Computed values

the (31-42) twin boundary in hcp Ti
functional: DFT-r2SCAN
remark: r2SCAN puts another bulk phase lower; may depend on the cell's size; the boundary is a wide layer
maximum interstitial hole radius (hole center to nearest nucleus): 2.08 angstrom

the aqueous oxidation of the Si-H bond of Si(OSiH3)3-H (a cluster model of silicon's native oxide) by H2O2 with H3O⁺, 3 further explicit waters, etchant at 1 mol/L, its parts already together, multistep oxidation
functional: LC-ωPBE-D3(BJ)/SMD//B3LYP-D4
remark: this method missed its lab check
Gibbs energy of activation at 25 °C taken as the largest increase from the reactants or any preceding minimum: 133.4 kJ/mol
base-10 logarithm of the per-bond Eyring rate in s⁻¹ at 25 °C and a pre-associated etchant concentration of 1 mol L⁻¹: -10.6

H interstitial in amorphous In-Ga-Zn-O (In:Ga:Zn = 2:3:1), mean across sites
functional: HISS
remark: a learned potential made the glass; not checked against measurements; leaves out levels buried in the valence band, so may be too shallow; some of its traps are shallow in r2SCAN, and may ionise in a larger cell
filled Kohn-Sham defect level relative to the conduction band minimum (charge -1, as a hydroxyl beside two trapped electrons): -1.51 eV

anatase-type TiO2 doped with 1 Ti-site Y and 1 O-site F per 8 formula units, lowest-energy configuration found, zero stress, space group Cm, ideal anatase axes with a ≤ b
functional: DFT (LDA)
remark: not checked against measurements; functionals give different space groups
lattice parameter along the a axis: 3.744 angstrom
unit cell parameter b: 3.780 angstrom
c: 9.952 angstrom
V_f.u.: 35.21 Å3
max. cell-angle deviation from 90°: 0.7 deg

gaseous GeOI2, name: diiodooxogermanium
functional: binary-encounter-Bethe (BEB) theory on Hartree-Fock orbitals with an ωB97M-V threshold
remark: not checked against measurements
total electron-impact ionization cross section at 70 eV: 13.5 Å²
total electron-impact ionization cross section at 100 eV: 12.7 Å²
total electron-impact ionization cross section at 200 eV: 9.59 Å²
total electron-impact ionization cross section at 500 eV: 5.42 Å²
total electron-impact ionization cross section at 1000 eV: 3.23 Å²

polar dissociation of an isolated SnH(SiH3) molecule to Sn(SiH3)⁺ and H⁻ by electron impact
functional: CCSD(T)//ωB97X-D3(BJ)
remark: not checked against measurements
E_th (thermochemical, 0 K): 8.97 eV

Si(100)-(2×1):F with F–Si–Si–F dimers, O atom (bonded to Mo) of intact adsorbed MoO2Cl2, coverage 0.85 × 10¹⁴ cm⁻²
functional: PBEsol ΔSCF on r2SCAN+rVV10 geometries
remark: its lab check passed, but had no case like this; a bond of the surface opens; less sure, as electrons probably drifted into a level that the hole pulls down
O 1s BE (vs. E_vac of the adsorbate-free surface, one-point calibration to experiment): 537.19 eV

reaction W(CO)5(NH3)(g) + e⁻ → W(CO)4(NH3)(g) + CO⁺(g) + 2e⁻
functional: r2SCAN-D4//ωB97X-D3(BJ)
remark: not checked against measurements
E_th (thermochemical, 0 K): 15.80 eV